First-principles data

r²SCAN gives trigonal TiW2O8 in P-3m1, trigonal an ε_inf of 4.27. r²SCAN predicts that orthorhombic CdIn2GeN4 in Pmn21, orthorhombic has an ε_inf of 7.20, a lowest optical phonon frequency at Γ of 86 cm-1 and a max. Gamma-point phonon frequency (incl. LO/TO splitting) of 724 cm-1. r²SCAN predicts that hexagonal SrSnO3 in P63/mmc, hexagonal has an ε_inf of 3.76, a lowest optical phonon frequency at Γ of 78 cm-1 and a max. Gamma-point phonon frequency (incl. LO/TO splitting) of 772 cm-1. r2SCAN+U predicts that scheelite SrWO4 has an ε_inf of 3.34, a lowest optical phonon frequency at Γ of 75 cm-1 and a max. Gamma-point phonon frequency (incl. LO/TO splitting) of 932 cm-1. r²SCAN predicts that TaBO4 in I41/amd has an ε_inf of 4.78, a lowest optical phonon frequency at Γ of 162 cm-1 and a max. Gamma-point phonon frequency (incl. LO/TO splitting) of 1163 cm-1. r²SCAN gives two-layer pseudowollastonite (CaSiO3) an ε_inf of 2.72, a lowest optical phonon frequency at Γ of 77 cm-1 and a max. Gamma-point phonon frequency (incl. LO/TO splitting) of 1171 cm-1. r²SCAN predicts that tetragonal Zr3SiO8 in I-42m, tetragonal has an ε_inf of 4.62, a lowest optical phonon frequency at Γ of 131 cm-1 and a max. Gamma-point phonon frequency (incl. LO/TO splitting) of 926 cm-1. r²SCAN predicts that trigonal BiGaTeO6 in P312, trigonal has an ε_inf of 4.64, a lowest optical phonon frequency at Γ of 102 cm-1 and a max. Gamma-point phonon frequency (incl. LO/TO splitting) of 731 cm-1. r²SCAN predicts that monoclinic LaYO2(O2) in Cm, monoclinic has an ε_inf of 4.04, a lowest optical phonon frequency at Γ of 118 cm-1 and a max. Gamma-point phonon frequency (incl. LO/TO splitting) of 856 cm-1. r²SCAN predicts that rhombohedral Ba2BiSbO6 in R-3, rhombohedral has an ε_inf of 4.90, a lowest optical phonon frequency at Γ of 25 cm-1 and a max. Gamma-point phonon frequency (incl. LO/TO splitting) of 685 cm-1. r²SCAN gives monoclinic CaAl2O4 in P21/m, monoclinic an ε_inf of 3.08, a lowest optical phonon frequency at Γ of 157 cm-1 and a max. Gamma-point phonon frequency (incl. LO/TO splitting) of 843 cm-1. r²SCAN gives claudetite (As2O3) an ε_inf of 3.82. r²SCAN predicts that dolomite-type SrSn(BO3)2 has an ε_inf of 3.01, a lowest optical phonon frequency at Γ of 120 cm-1 and a max. Gamma-point phonon frequency (incl. LO/TO splitting) of 1392 cm-1. r²SCAN gives triclinic ordered Hf0.5Zr0.5O2 in P-1, triclinic an ε_inf of 4.70, a lowest optical phonon frequency at Γ of 110 cm-1, a max. Gamma-point phonon frequency (incl. LO/TO splitting) of 805 cm-1 and an average frequency ω_avg of the polar lattice vibrations of 307 cm-1. r²SCAN gives rhombohedral Zn2Ga2O5 in R3m, rhombohedral an ε_inf of 4.07, a lowest optical phonon frequency at Γ of 65 cm-1 and a max. Gamma-point phonon frequency (incl. LO/TO splitting) of 731 cm-1. HSE predicts that Sc2SiO5 in C2/c has an ε_inf of 3.28, a lowest optical phonon frequency at Γ of 123 cm-1 and a max. Gamma-point phonon frequency (incl. LO/TO splitting) of 1063 cm-1.